First-principles data

| Compound | Symmetry | System | Method | Remark | Surface energy [J/m²] |
|---|---|---|---|---|---|
| (110) B2 YTl surface | - | - | PBE | - | 0.76 |
| (010) LaRhSb surface | Pnma | - | r2SCAN+rVV10 | - | 1.23 |
| (100) ThRuTe surface | P4/nmm | - | r2SCAN+rVV10 | perhaps lowered by a distortion | 0.31 |
| (0001) LiPaO3 surface | R-3m | - | r2SCAN+rVV10 | - | 0.75 |
| (001) ThSbCl surface | P4/nmm | another cut | r2SCAN+D4 | - | 0.77 |
| (211) BaSrPdHg surface | F-43m | - | r2SCAN+rVV10 | - | 0.66 |
| BiBr3 | C2/m | (001) surface | optB86b-vdW | - | 0.12 |
| (11-21) LuIr3B2 surface | P6/mmm | - | r²SCAN | - | 2.03 |
| (10-12) CdIBr surface | P-3m1 | - | r2SCAN+rVV10 | - | 0.23 |
| (001) Li2ZrPtSb2 surface | P-4m2 | - | r2SCAN+rVV10 | - | 0.40 |
| ThIrSi3 | I4mm | (112) surface | r²SCAN | - | 1.40 |
| (11-20) IrTe surface | P6_3/mmc | - | PBE | - | 0.16 |
| AcMg3 | Fm-3m | (110) surface | PBE | - | 0.72 |
| (111) BaAl2 surface | Fd-3m | - | PBE | - | 0.51 |
| (100) BaLa3Te4 surface | Pm-3m | - | r2SCAN+rVV10 | - | 0.54 |
| (10-10) LaRu3B2 surface | P6/mmm | - | PBE | - | 2.01 |